Calculated properties

We ran r2SCAN+rVV10 on Y₃Fe₂Ru₄ (101) (space group P1̄) and found that its surface formation energy is 2.1 J/m2.
We ran r2SCAN on low-pressure Mg₃BN₃ and found that its mass per unit volume is 2.42 g/cm^3, its energy relative to competing phases is 12 meV atom⁻¹ and its cohesive energy is 4.71 eV/atom. Measurements on Mg3BN3 (P63/mmc) find a density of 2.4 g/cm³ (hexagonal, Mg3BN3(I), low-pressure phase, calculated from lattice parameters).
We ran r2SCAN on ScCu₅Ga₇ (001) (space group Imm2) and found that its Ead (intact CH₄, r2SCAN) is -0.20 eV.
When HfAu₂ (space group I4/mmm) is calculated with r2SCAN, the elongation of the Wulff shape is 1.27, the equilibrium crystal shape (ECS) flatness is 1, the percentage area of the main crystallographic form in the equilibrium habit is 54 %, the surface energy weighted by Wulff facet area fractions is 1.409 J/m2, the energy of formation of a 5 nm nanocrystal is -0.382 eV/atom and the sphericity of the Wulff shape is 0.91.
We ran r2SCAN on WAl (001) (space group P4/nmm) and found that its r²SCAN ΔE_ads(O) is -1.28 eV, its r²SCAN ΔE_ads(C) is 2.96 eV and its carbon adsorption energy minus oxygen adsorption energy with the r2SCAN meta-GGA functional is 4.24 eV.
When Ge₄Sb₂Te₇ (0001) (space group R3̄m) is calculated with r2SCAN+D4, the IP is 4.7 eV.
We ran r2SCAN on interstitial Cl in Hf5O2N5 (space group C2/m) and found that its Cl binding energy (one added atom) is -4.35 eV, its relaxation volume of one Cl interstitial is 16.5 Å³ and its Cl-induced change in net cell magnetic moment (one atom added) is 0.00 μB.
We ran RPBE on Mg₂Au₅Al (space group Pbam) and found that its RPBE adsorption energy of H is 0.28 eV.
We ran r2SCAN on Cu5Nb24S40 (space group Cm) and found that its shear modulus is 47 GPa and its Young's modulus E is 117 GPa.
We ran r2SCAN on Ti₂Ta₃Mo₄ (114) (space group I4/mmm) and found that its surface formation energy is 2.7 J/m2.
When the Li interstitial in Ag₂HgGeTe₂S₂ (space group C2) is calculated with a hydrogen-like model (on r2SCAN+rVV10's band mass) (remark: a hydrogen-like estimate), the donor CTL below the CB minimum is 0.01 eV and the depth of the defect's deepest level from the nearer band edge is 0.01 eV.
We ran HSE06 with spin-orbit coupling where it matters, over all directions on InTa₃O₉ (space group C2/c) and found that its conduction-band effective mass is 2.30 m₀.
When Ba₄Mg(CN₂)₄F₂ (120) (space group I4̄) is calculated with r2SCAN, the surface formation energy is 0.5 J/m2.
When Pd₆Ag₃Sn (space group C2/m) (nonmagnetic calculation) is calculated with r2SCAN, the volume is 16 Å^3/atom.
We ran r2SCAN on Sr₂Rh₃As₃ (015) (space group Immm) and found that its electron work function is 3.8 eV.
When ZrFe₂Si₂ (001) (space group I4/mmm) is calculated with r2SCAN, the Ead (intact H₂, r2SCAN) is -0.32 eV.